According to transition-state theory on rev-vdW-DF2//r²SCAN+rVV10, the reaction O-[C3H9Si]* + Hf(OtBu)4 → O-Hf(OtBu)3* + [C3H9Si]OtBu (Hf(OtBu)4 = tetrakis(tert-butoxo)hafnium) at a full inhibitor layer of (dimethylamino)trimethylsilane (bound by SiMe3(NMe2) + H* → SiC3H9* + C2H7N; 2.8 per nm²), less one molecule per cell, on amorphous SiO2 with 4.1 OH per nm² (1.45 nm² cell, gas at 10 Pa) (remark: not checked against measurements; one patch of a glass that a learned potential made; the slab has a lower form; with estimated vibrations) has a decadic logarithm of the rate coefficient in s⁻¹ for reaction out of the adsorbed state at 250 °C of -19.8.